1. Cu2Se3Te [#9], (010) face, 11.4 Å film: WC electron affinity 4.55 eV
2. As4GaIn3 [#156], (11-20) face, 4.2 Å film: HSE06 electron affinity 3.33 eV
3. Ge3SiSn2 [#119], (100) face, 8.4 Å film, hydrogen-capped: HSE06 (remark: doubtful: this k-mesh is coarse for a metal) electron affinity 3.44 eV
4. HfZrS2Se2, sheet: r²SCAN electron affinity 5.04 eV
5. Rb3BAs2 [C2/c], (110) surface, 6.5 Å film: PBEsol electron affinity 1.58 eV
6. scheelite-type scandium vanadate, (001) face, 13.2 Å film: mTASK electron affinity 4.56 eV
7. Bi2O2S3Sr2 [#12], (010) face, 5.9 Å film: HISS (remark: doubtful) electron affinity 3.50 eV
8. TeO3 [C2/m], sheet, 3 layers: HSE06+D3 electron affinity 6.20 eV
9. SeTe3W2 [#10], nanosheet, 2 layers: rVV10 electron affinity 3.71 eV
10. ScSe2 [#12], (001) face, 5.2 Å film: LDA electron affinity 4.43 eV
11. Ga2In3P2Sb3 [#160], (11-20) face, 4.3 Å film: HSE06 electron affinity 3.52 eV
12. CdMgSSe [#31], (100) face, 4.2 Å film: LDA electron affinity 3.71 eV